Computed values

crystal & space group & method & remark & result \\
\hline
orthorhombic Ti3B4 & Immm, #71 & PBEsol + Boltzmann transport & the same calculation in r2SCAN missed its lab check & a-axis phonon-limited resistivity at 373 K 11.3 micro-ohm cm; ρ_ph along the b axis at 373 K 22.5 micro-ohm cm; ρ_ph along the c axis at 373 K 25.6 micro-ohm cm; ρ_ph,avg at 373 K (average over directions) 17.5 micro-ohm cm \\
gas-phase reaction CH3NHCH2CH2N(CH3)CH3 → CH3NHCH2CH2NCH3 + CH3 & - & CCSD(T)//PBE0-D3(BJ) & not checked against measurements & reaction enthalpy Δ_rH at T = 298 K 314.6 kJ mol⁻¹ \\